Calculated properties

formula & space group & functional & result \\
\hline
Ca2GeO4 & P21/c & r2SCAN & energy of formation -2.76 eV per atom \\
tetragonal MgRh4Zn8 & I4/mmm, no. 139 & r2SCAN & width of hyperbolic range 0.00 eV; mean interband ε2 from 800 to 2500 nm 14 \\
K4Y3ScO8 & R-3m & r2SCAN & electron mass (in the ab plane) 0.84 m_e; electron mass (along c) 0.88 m_e \\
orthorhombic CsAuPaTe3 & Cmcm, no. 63 & HSE06 & computed band gap 1.69 eV \\
YbCrMnP2 & I-4m2 & r2SCAN & states at the Fermi level per eV per atom of its element (Yb 5d) 0.10; states at the Fermi level per eV per atom of its element (Yb 4f) 1.15; states at the Fermi level per eV per atom of its element (Cr 3d) 0.81; states at the Fermi level per eV per atom of its element (Mn 3d) 0.52; states at the Fermi level per eV per atom of its element (P 3p) 0.26 \\
monoclinic La4AsPS2 & P2/m, no. 10 & r2SCAN+rVV10 & absorption of a small sphere in water (400 to 700 nm) 9.2 μm²/μm³; absorption of a small sphere in water (700 to 1350 nm) 25 μm²/μm³ \\
rhombohedral BiAuO2 & R-3m, no. 166 & r2SCAN & electron density of states mass 0.45 m_e; effective density of conduction states at 300 K 7.6e+18 per cm³; distance to the next conduction band 3.21 eV; hole mass 1.2 m_e; hole density of states mass 5.6 m_e; effective density of valence states at 300 K 3.3e+20 per cm³ \\
orthorhombic FeAl2TeO8 & Cmmm, no. 65 & r2SCAN+U & energy of formation -2.12 eV per atom \\
LaAg3 & Pmmn & r2SCAN & permittivity at 633 nm (ε1) -7.9; permittivity at 633 nm (ε2) 11 \\
rhombohedral SrAu12Al6 & R-3m, no. 166 & r2SCAN & states at the Fermi level per eV per atom of its element (Sr 4d) 0.37; states at the Fermi level per eV per atom of its element (Au 5d) 0.080; states at the Fermi level per eV per atom of its element (Al 3p) 0.34 \\
orthorhombic Cs2PbF5 & Immm, no. 71 & r2SCAN & electrons per atom (filled shells, F 2p) 5.7; band centre from the Fermi level (filled shells, F 2p) -3.64 eV \\
monoclinic CsVO(SO4)2 & P2_1/c, no. 14 & r2SCAN shifted to the HSE06 gap & refractive index at long wavelengths 1.75; electronic permittivity 3.08; refractive index at 589 nm 1.81; birefringence at long wavelengths 0.047; birefringence at 589 nm 0.085; Abbe number 15 \\
triclinic CsIn2PuCl6 & P1, no. 1 & r2SCAN+rVV10 & nearest neighbours (Pu–Cl) 2.72 Å; nearest neighbours (In–Cl) 2.83 Å; nearest neighbours (Cs–Cl) 3.33 Å \\
antiperovskite Tb3InN & - & r2SCAN & electrons per atom (filled shells, N 2p) 4.1; band centre from the Fermi level (filled shells, N 2p) -3.83 eV \\
tetragonal CeP2Se6 & P4_2/m, no. 84 & r2SCAN+rVV10 shifted to the HSE06 gap & computed onset above band gap 0.03 eV; onset of direct absorption at 10 per μm 1.56 eV; direct absorption at 589 nm 22 per μm; efficiency of an ideal solar cell 0.5 μm thick by direct absorption 32.1 % \\
orthorhombic Li2PbNiO4 & Imma, no. 74 & r2SCAN+U & mean Bader basin volume (Li) 3.2 Å³; mean Bader basin volume (Pb) 13.1 Å³; mean Bader basin volume (Ni) 8.9 Å³; mean Bader basin volume (O) 13.7 Å³ \\